We ran r2SCAN+rVV10 on triclinic C18H24CdN10O6 [P-1, No. 2] and found that its elastic constant (C11) is 21.3 GPa, its elastic constant (C12) is 11.5 GPa, its elastic constant (C13) is 13.2 GPa, its elastic constant (C22) is 26.3 GPa, its elastic constant (C23) is 18.7 GPa and its elastic constant (C33) is 56.9 GPa.
We ran DFT (r2SCAN) on tetragonal HoRh2B2C [I4/mmm, No. 139] and found that its elastic constant (C11) is 295 GPa, its elastic constant (C12) is 185 GPa, its elastic constant (C13) is 171 GPa, its elastic constant (C33) is 311 GPa, its elastic constant (C44) is 24.4 GPa and its elastic constant (C66) is 151 GPa.
We ran DFT (r2SCAN) on cubic HfAg2Zn [Fm-3m, No. 225] and found that its elastic constant (C11) is 133 GPa, its elastic constant (C12) is 125 GPa and its elastic constant (C44) is 64.1 GPa.
When hexagonal TiCoSi [P-62m, No. 189] is calculated with DFT (r2SCAN), the elastic constant (C11) is 295 GPa, the elastic constant (C12) is 80.2 GPa, the elastic constant (C13) is 157 GPa, the elastic constant (C33) is 269 GPa and the elastic constant (C44) is 139 GPa.
When triclinic C14H14CdN2O5 [P-1, No. 2] is calculated with r2SCAN+rVV10, the elastic constant (C44) is 13.3 GPa, the elastic constant (C55) is 7.3 GPa, the elastic constant (C66) is 8.6 GPa, the elastic constant (C14) is -2.4 GPa, the elastic constant (C15) is 3.0 GPa and the elastic constant (C16) is 7.2 GPa.
When ZrPt6In [P4/mmm] is calculated with DFT (r2SCAN), the elastic constant (C11) is 307 GPa, the elastic constant (C12) is 184 GPa, the elastic constant (C13) is 189 GPa, the elastic constant (C33) is 300 GPa, the elastic constant (C44) is 101 GPa and the elastic constant (C66) is 106 GPa.
We ran DFT (r2SCAN) on monoclinic Y2NiSn2 [C2/m, No. 12] and found that its elastic constant (C44) is 49.2 GPa, its elastic constant (C55) is 42.2 GPa, its elastic constant (C66) is 43.7 GPa, its elastic constant (C15) is -0.2 GPa, its elastic constant (C25) is 6.7 GPa and its elastic constant (C35) is 1.1 GPa.
We ran DFT (r2SCAN) on monoclinic Ba3SrN2F2 [Cm, No. 8] and found that its elastic constant (C44) is 29.8 GPa, its elastic constant (C55) is 16.3 GPa, its elastic constant (C66) is 23.6 GPa, its elastic constant (C15) is 1.4 GPa, its elastic constant (C25) is -1.5 GPa and its elastic constant (C35) is -6.8 GPa.